* SrY2S4 [I-42d]: r2SCAN shifted to the HSE06 gap refractive index extrapolated to infinite wavelength 2.51, ion-clamped dielectric constant 6.30, optical constant n at 589 nm 2.66, long-wavelength Δn 0.004, double refraction for 589 nm light 0.004, Vd 13
* AuScO2 [R-3m]: r2SCAN shifted to the HSE06 gap refractive index extrapolated to infinite wavelength 2.48, ion-clamped dielectric constant 6.17, optical constant n at 589 nm 2.67, long-wavelength Δn 0.252, double refraction for 589 nm light 0.387, Vd 8.5
* Bi7Ta3O18 [C2/m]: r2SCAN shifted to the HSE06 gap+SOC refractive index extrapolated to infinite wavelength 2.37, ion-clamped dielectric constant 5.63, optical constant n at 589 nm 2.48, long-wavelength Δn 0.066, double refraction for 589 nm light 0.071, Vd 17
* Rb2CaCuCl5 [Cmc21]: r2SCAN+rVV10 shifted to the HSE06 gap refractive index extrapolated to infinite wavelength 1.67, ion-clamped dielectric constant 2.78, optical constant n at 589 nm 1.69, long-wavelength Δn 0.030, double refraction for 589 nm light 0.036, Vd 42
* YAgSe2 [P-3m1]: r2SCAN shifted to the HSE06 gap refractive index extrapolated to infinite wavelength 2.79, ion-clamped dielectric constant 7.78, optical constant n at 589 nm 3.17, long-wavelength Δn 0.007, double refraction for 589 nm light 0.005, E_onset (direct absorption, α = 1/μm) 2.41 eV
* Li2MgGeBr6 [R3]: r2SCAN+rVV10 shifted to the HSE06 gap refractive index extrapolated to infinite wavelength 2.07, ion-clamped dielectric constant 4.28, optical constant n at 589 nm 2.15, long-wavelength Δn 0.004, double refraction for 589 nm light 0.003, Vd 17
* MgZrS3 [P21/m]: r2SCAN shifted to the HSE06 gap refractive index extrapolated to infinite wavelength 2.65, ion-clamped dielectric constant 7.03, optical constant n at 589 nm 3.03, long-wavelength Δn 0.285, double refraction for 589 nm light 0.425, E_onset (direct absorption, α = 1/μm) 2.27 eV
* Zr5Ti7O24 [P2]: r2SCAN shifted to the HSE06 gap refractive index extrapolated to infinite wavelength 2.26, ion-clamped dielectric constant 5.09, optical constant n at 589 nm 2.32, long-wavelength Δn 0.146, double refraction for 589 nm light 0.162, Vd 26